First-principles data

PBEsol run on Fe3Pd4Ni (I4/mmm, tetragonal) finished: single-crystal elastic constant C44 = 116.7 GPa, isotropic Poisson ratio (VRH) = 0.306, longitudinal wave speed c_L in a polycrystal = 5.528 km/s, S-wave velocity of the polycrystalline material = 2.922 km/s, Debye temperature Θ_D from the average sound velocity = 412.9 K
MACE-MPA-0 (machine-learned potential) run on HfNbCr4 (F-43m, cubic) finished: bulk modulus K = 202 GPa
PET-OMat-S+D3(BJ) (machine-learned potential) run on Cs2AuCuTeSe (Cm, monoclinic), 1/1 superlattice finished: atomic volume = 39.5 Å³/atom
HISS run on ordered Ga0.5Al0.5Se0.5S0.5, isolated sheet, two monolayers in the same orientation, selenium above selenium (remark: doubtful) finished: ionization energy = 5.72 eV
DD-PBE0 run on CsRbC2N2 (Pm), 1 + 1 superlattice finished: energy at which optical absorption first reaches 10 per micrometre = 9.692 eV, reflectivity at 589 nm = 4.003 %, index of refraction at 589 nm = 1.500, imaginary part of the refractive index at 589 nm = 0.000, index of refraction at 193 nm = 1.595, imaginary part of the refractive index at 193 nm = 0.000
MS-PBEl run on VZnAlGa (I-4m2, tetragonal), 1/1 superlattice finished: DOS near E_F (about ±0.4 eV) = 0.560 states/eV per atom
PBEsol run on Ag2AuSn (P3m1) finished: atomic volume = 18.9 Å³/atom
r2SCAN run on VRuNiPt (Pmmm, orthorhombic) finished: DOS near E_F (about ±0.4 eV) = 0.918 states/eV per atom
PET-OMAD-S (machine-learned potential) run on ordered Ta0.5Nb0.5Al3 (P4/nmm, tetragonal), 2/2 superlattice finished: atomic volume = 15.6 Å³/atom
AM05 run on Sc3TiNiPt (P4/mmm, tetragonal), 1/1 superlattice (remark: doubtful: it includes the strain energy of another functional's geometry) finished: E_form = -0.50 eV per atom
PBEsol run on ordered Al0.5Ga0.5N (P3m1, trigonal), 3/3 superlattice finished: bulk modulus K = 195 GPa
WC run on FeCoNi2 (P4/mmm, tetragonal) (remark: doubtful: it includes the strain energy of another functional's geometry) finished: E_form = -0.07 eV per atom
TM run on ordered Cd0.75Mg0.25Se0.5S0.5 (R3m, rhombohedral), 2/2 superlattice finished: reciprocal of the direction-averaged inverse hole effective mass = 0.383 m_e
LDA (VWN) run on Sc2Co3Ir3B4 (P6/mmm, hexagonal), 1/1 superlattice finished: DOS near E_F (about ±0.4 eV) = 0.592 states/eV per atom, largest on-site spin moment = 0.000 Bohr magnetons
LDA run on MgFePd2 (Pmmm, orthorhombic) (remark: not the ground state) finished: DOS near E_F (about ±0.4 eV) = 0.746 states/eV per atom, near-E_F spin polarization = -65.35 %, largest on-site spin moment = 2.875 Bohr magnetons
HSE06 run on PdAu4 (Immm, orthorhombic) finished: calculated band gap = 0.00 eV
PBEsol run on Cs6TeSe5 (P31m, trigonal) finished: reciprocal of the direction-averaged inverse hole effective mass = 1.243 m_e, frequency of the highest optical mode at Γ in the computed cell = 252.6 1/cm, median photon energy of the optical transitions = 5.311 eV
r2SCAN run on ordered Sr0.5Ca0.5RhO (P-4m2, tetragonal), 1/1 superlattice finished: E_form = -1.40 eV per atom
r2SCAN run on MgYCuAs2 (P3m1, trigonal) finished: single-crystal elastic constant C44 = 41.01 GPa, S-wave velocity of the polycrystalline material = 2.905 km/s, Debye temperature Θ_D from the average sound velocity = 350.2 K
HSE06@PBE run on ordered AgBr0.5I0.5, isolated sheet finished: calculated direct band gap = 2.695 eV
r2SCAN run on purple gold (AuAl2) finished: isotropic Poisson ratio (VRH) = 0.331, longitudinal wave speed c_L in a polycrystal = 4.835 km/s, S-wave velocity of the polycrystalline material = 2.431 km/s, Debye temperature Θ_D from the average sound velocity = 309.4 K [experiment: Debye temperature 192 K (from 197Au recoil-free fraction, Mössbauer recoil-free fraction)]
r2SCAN run on ZrNbC (P3m1, trigonal), 3/3 superlattice finished: E_form = -0.64 eV per atom
PBEsol run on CrCo2In Heusler alloy finished: DOS near E_F (about ±0.4 eV) = 1.171 states/eV per atom, near-E_F spin polarization = 65.69 %, largest on-site spin moment = 1.764 Bohr magnetons, magnetocrystalline anisotropy energy (MAE, easy axis positive) = 0.000 meV/atom, K_u = 0.000 MJ/m³, orbital moment of the most magnetic element = 0.004 Bohr magnetons
PBEsol+SOC run on PuSn2 (P6/mmm, hexagonal) finished: DOS near E_F (about ±0.4 eV) = 1.892 states/eV per atom, largest on-site spin moment = 5.054 Bohr magnetons, max. abs. orbital moment on a single atom = 2.171 Bohr magnetons
PBEsol run on Hf2NiCu3Al2 (P3m1, trigonal) finished: E_form = -0.43 eV per atom
TPSS run on PtMn4 (I4/m) (remark: not the ground state; doubtful) finished: DOS near E_F (about ±0.4 eV) = 1.436 states/eV per atom
WC run on yttrium disulfide (YS2) (Immm, orthorhombic) (remark: doubtful: it includes the strain energy of another functional's geometry) finished: E_form = -1.96 eV per atom
PBEsol run on Pd2AlSn (P2_1/c, monoclinic), 2/2 superlattice finished: Debye temperature Θ_D from the average sound velocity = 312.5 K
HSE06 run on PtAlIn (P4/nmm), 1 + 1 superlattice finished: bulk modulus K = 121 GPa
PBEsol run on ordered Hf1.5Zr1.5Pt2Ni (P-1, triclinic), 2/2 superlattice finished: E_form = -0.89 eV per atom
PBEsol run on ZrTiTaVN2 (Pmm2), 1 + 1 superlattice finished: E_form = -1.26 eV per atom
LDA run on trinickel carbide (Ni3C) (P6_322, hexagonal) finished: DOS near E_F (about ±0.4 eV) = 0.652 states/eV per atom